Calculated properties

(11-20)-oriented PtBaTeO6 surface [No. 149], 5.3-Å-thick slab by r2SCAN+rVV10 (remark: doubtful: the cells may differ in a second way, such as a distortion that only some of them made, so their differences needn't come from the stated change) -> surface energy 1.40 J/m²